Calculated properties

molybdenum mononitride (MoN) (No. 62), P interstitial, P on the N site with the host atom pushed off it, p(P2) = 1 bar, assuming no compound formation; RPBE on rescaled r2SCAN geometries (remark: not checked against measurements; the defect's cell may have distorted, which slightly raises its energy; the small cell strains the interstitial, raising its energy); log10 of the phosphorus solubility (atoms per host atom) at 100 °C -53.6; log10 of the phosphorus solubility (atoms per host atom) at 400 °C -32.0; log10 of the phosphorus solubility (atoms per host atom) at 800 °C -21.9
wurtzite aluminium nitride, pair made of Ge replacing Al and S replacing N, charge +1, spin 1/2, about Cs symmetry, nucleus: Al with 4 N at 1.88 to 1.90 Å, 4.92 Å from the atom with the most spin, mean of 2 alike; DFT-HSE06 (remark: this charge is never the stable one; the isotropic part lacks core polarization); aluminum-27 A-tensor principal value closest to zero 15.3 MHz; intermediate-magnitude principal value of the ²⁷Al hyperfine tensor 15.4 MHz; principal ²⁷Al hyperfine coupling of largest magnitude 18.4 MHz
alpha-quartz silicon(IV) oxide (No. 154), pair made of Sn replacing Si and a Cu interstitial, charge 0, spin 1/2, about C1 symmetry, nucleus: Cu with 3 O at 1.97 to 2.05 Å, part of the defect, 3.0 Å from the atom with the most spin; r2SCAN on HSE06 geometries (remark: transition-metal guests' couplings missed their lab check; this charge is never the stable one); isotropic ⁶³Cu HFCC -37.9 MHz; axial hyperfine parameter b of copper-63 (A∥ = a_iso + 2b) -9.49 MHz
the reaction cyclo[CCHCH(O)CHCH]* → CHCCHCHCHO* on Pt(111); optB88-vdW//rev-vdW-DF2 (remark: the same calculation in rev-vdW-DF2 missed its lab check); activation energy (E_a) relative to the adsorbed reactant state 0.77 eV
a-Ga-Zn-O (cation ratio Ga:Zn = 5:1), Ga atom (bonded to 5 O; 2.77 Å from the defect) at an O vacancy (charge 0; the missing O was bonded to 3 Ga; nearest metals Ga at 1.5 Å, Ga at 1.6 Å, Ga at 2.8 Å, Ga at 3.1 Å and Ga at 3.7 Å); LAK on r2SCAN geometries (remark: such values missed their lab check; a learned potential made the glass); gallium-71 quadrupolar coupling C_Q -32.4 MHz
amorphous 2:3:1 indium-gallium-zinc oxide, O atom (bonded to 2 Ga and 1 Zn; 3.21 Å from the defect) at an O vacancy holding two H (charge +2; as one H on metal and a hydroxyl; the missing O was bonded to 1 In, 2 Ga and 1 Zn; nearest metals Ga at 1.8 Å, Ga at 2.3 Å, In at 2.4 Å, Zn at 2.8 Å and Ga at 3.4 Å); LAK on r2SCAN geometries (remark: such values missed their lab check; a learned potential made the glass); ¹⁷O quadrupolar coupling constant C_Q 5.30 MHz
hydroxylated monoclinic HfO2(001) surface (7.6 bridging OH/nm²), Hf atom (bonded to 3 N and 2 C, and to 2 O of the surface) of intact adsorbed HfCp(NMe2)3, surface concentration Γ = 0.95 nm⁻²; HSE06 ΔSCF on r2SCAN+rVV10 geometries (remark: not checked against measurements; partly dissociated, with a bond stretched by over 18%; at best metastable, as a reacted form is lower; less sure for a transition metal in a compound); ΔE_B(Hf 4f7/2) vs. gas-phase CpHf[N(CH3)2]3 (Hf bonded to 3 N and 5 C) 0.33 eV
amorphous 3:1:1 indium-gallium-zinc oxide, In atom (neighbours O at 2.11, 2.14, 2.16, 2.21, 2.28 and 2.44 Å; nearest metal Ga at 3.15 Å; 3.12 Å from the defect) at interstitial H (charge +1; as a hydroxyl; nearest metals Zn at 2.2 Å, In at 2.4 Å, In at 2.6 Å, Ga at 2.6 Å and In at 2.9 Å); HSE06 ΔSCF on r2SCAN geometries (remark: not checked against measurements; a learned potential made the glass; without the cell's charged background, about 0.2 eV higher per unit of positive charge); In 3d BE shift vs. mean In BE of the defect-free film 0.25 eV
amorphous In-Ga oxide (In:Ga = 2:1), O atom (bonded to 2 In and 2 Ga; 2.92 Å from the defect) at interstitial H (charge +1; as a hydroxyl; nearest metals Ga at 2.4 Å, Ga at 2.4 Å, Ga at 2.4 Å, In at 2.8 Å and In at 2.9 Å); HSE06 on r2SCAN geometries (remark: such values missed their lab check; a learned potential made the glass); ¹⁷O quadrupolar coupling constant C_Q 1.71 MHz
a-Ga-Zn-O (cation ratio Ga:Zn = 1:5), Zn atom (with a share of the trapped electrons; neighbours O at 1.96, 1.98 and 2.23 Å; nearest metal Zn at 2.42 Å; 2.22 Å from the defect) at interstitial H (charge -1; as a hydroxyl; nearest metals Zn at 2.2 Å, Zn at 2.3 Å, Zn at 2.3 Å, Zn at 2.4 Å and Zn at 2.5 Å); DFT-r2SCAN (remark: not checked against measurements; a learned potential made the glass; it may ionize in a larger cell; metals trap two of the electrons, and in HSE06 such forms are almost never as stable as charge +1; without the cell's charged background, about 0.2 eV higher per unit of positive charge; with the core hole its sign may differ); ΔE_B(Zn 1s, initial state) with respect to the pristine-film Zn average 0.78 eV; initial-state chemical shift of the Zn 1s XPS binding energy from the same atom's defect-free value 0.81 eV
InMe3 adsorbed on bare α-Al2O3(1-102), associative (non-dissociative) adsorption at 0.82 nm⁻²; RPBE-D3//r2SCAN+rVV10 (remark: not checked against measurements); binding energy to the surface (negative if bound) -1.40 eV
zirconium(IV) carbide (ZrC) (No. 225), Si diffusion via vacancies, Zr-site species + V_Zr pair, chemical-potential range cut off by elemental precipitation or spontaneous vacancies, stability against other compounds not imposed; optB86b-vdW on r2SCAN geometries (remark: the same calculation in r2SCAN missed its lab check; a lower path may be missing; diffusion in real samples may be far faster); diffusion activation energy at the equilibrium vacancy concentration under Zr-rich conditions 9.57 eV; diffusion activation energy at the equilibrium vacancy concentration under C-rich conditions 8.39 eV
germanium (Ge) (No. 227), Ag_i at the Lomer dislocation, Burgers vector 1/2⟨110⟩, line along ⟨110⟩, glide plane (001), core structure: 5/7 ring, one defect per 16.1 Å of line; HSE06 on r2SCAN geometries (remark: the same calculation in r2SCAN missed its lab check in Si; an electronic state is unsure; the crystal between the cell's cores is strongly sheared); segregation energy to the dislocation for charge state +1, sign chosen so that positive means attraction 1.11 eV
gaseous YCp2Br, name: bromobis(cyclopentadienyl)yttrium; ωB97X-D3(BJ); Hirshfeld charge q(Y) 0.57 e; net charge on each Cp ligand from Hirshfeld population analysis -0.11 e; Hirshfeld charge q(Br) -0.35 e
metallic silver (Ag) (No. 225), Os solute; RPBE on r2SCAN geometries (remark: the same calculation in r2SCAN missed its lab check on differences between solutes); activation energy for vacancy-mediated diffusion at equilibrium, referenced to the most stable site 1.98 eV
Mg at the Σ9 (114)[1-10] symmetric tilt grain boundary in bcc W, substituting for W, 2.35 solute atoms per nm²; PBEsol + Landauer transport (remark: the same calculation in r2SCAN missed its lab check on pure metals' clean boundaries; the functionals differ widely on the added resistance; may not be converged); solute-induced increase in specific grain boundary resistance 0.1 fΩ m²; RA 1.32 fΩ m²; average reflection probability R 55.7 %; Landauer conductance per unit area 0.4215 ×10¹⁵ S/m²
5-atom Co cluster on the clean buckled-dimer Si(100)-p(2×2) surface, putative global minimum, unreacted with the surface; r2SCAN+rVV10 (remark: this method missed its lab check; an atom lies within the surface; the intact adatom is only metastable; rests on an intact structure that is metastable against reacting with the surface); cluster binding energy per atom vs. separated adatoms on the surface (positive = bound) 0.45 eV
elementary step N2O* → NO* + N* on CH2CHCH2-covered Mo(110) with 2.7 preadsorbed CH2CHCH2 per nm², slab area 1.12 × 10⁻¹⁴ cm² per cell; optB88-vdW//rev-vdW-DF2 (remark: the same calculation in rev-vdW-DF2 missed its lab check on clean surfaces' barriers); activation barrier for the back reaction starting from separately adsorbed products 2.34 eV; E_TS − E(gas-phase reactant) -2.72 eV
IGZO (ZnInGaO4) (No. 160), Mn replacing In, ordered structure, charge state +1, 3 unpaired electrons, phonon-carrier scattering neglected, directionally averaged; HSE06 (partly with r2SCAN force constants) + T-matrix and Boltzmann transport (remark: the same calculation in r2SCAN missed its lab check on dopants that give free carriers; the defect's scattering is probably a little low; leaves out scattering by the defect's spin or reorientation; the change in the bonds probably reaches beyond the atoms calculated; the real, disordered material conducts heat much less well); lattice contribution to the thermal conductivity at 300 K with 1 × 10¹⁷ defects per cm³ 24.6 W/m·K; 300 K lattice thermal conductivity at a defect density of 1E18 cm-3 24.6 W/m·K; 300 K lattice thermal conductivity at a defect density of 1E19 cm-3 24.3 W/m·K; lattice thermal conductivity at 300 K for a defect concentration of 1 × 10²⁰ cm⁻³ 22.0 W/m·K; phonon heat conductivity for 1 × 10²¹ defects per cubic centimeter at 300 K 14.8 W/m·K
titanium monosilicide (TiSi) (No. 62), Sb diffusion via vacancies, on the Si site, paired with a V_Si, axes b < c < a, rich limits from the pure elements or spontaneous vacancy formation, competing phases ignored; RPBE on r2SCAN geometries (remark: the same calculation in r2SCAN missed its lab check; diffusion in real samples may be far faster); diffusion activation energy at the equilibrium vacancy concentration under Ti-rich conditions 3.66 eV; diffusion activation energy at the equilibrium vacancy concentration under Si-rich conditions 5.14 eV
a shorted capacitor of polar (Pca21) Hf0.5Zr0.5O2 (001) between RuAl(110) electrodes, 8 cation planes thick, ordered alloy, CsCl-type RuAl strained to fit the film, abrupt single-domain model, polarization counted from cubic fluorite, with 1/2 O removed and 1/2 F added for each outermost cation at its top interface, polarized away from the top interface; TASK on r2SCAN+rVV10 geometries (remark: the same calculation in HSE06 missed its lab check); electron barrier Φ_e at the interface with negative bound polarization charge 1.83 eV; Schottky barrier for electrons Φ_Bn (P toward the contact) 2.04 eV; hole Schottky barrier height with polarization pointing away from the interface 3.52 eV; hole Schottky barrier height with polarization pointing toward the interface 3.30 eV
Si on one Ti site 2.2 Å below the TiN(100) surface; rev-vdW-DF2 (remark: run without spin, though it may be magnetic); vertical position of Si above the clean surface's outermost atoms -2.17 Å; off-center displacement of Si 0.03 Å; Si–N NN distance 1.89 Å; QTAIM charge of Si 2.84 e; Δr_max (host atoms) 0.28 Å
zinc-blende ZnS, pair made of Al replacing Zn and a S-site vacancy, charge -1, atom: Zn with 3 S at 2.44 to 2.95 Å and 1 Al at 2.49 Å, 1.7 Å from the defect; PBEsol ΔSCF on r2SCAN geometries (remark: such values missed their lab check, which had only other elements); ΔBE(Zn 2p) vs. defect-free bulk -0.71 eV
(2×2)-O/Ru(0001), 0.25 ML in hcp hollow sites, band of the C-H stretch of CH bonded to two C and Pt (the higher in wavenumber of 2 such; 3 modes per cell) at the reacting site after the step Pt(MeCp)Me3 → Pt(MeCp)Me2* + Me*, computational cell 1.0 nm² in area; rev-vdW-DF2 (remark: the product may have lower forms); average length of the stretching bonds 1.089 Å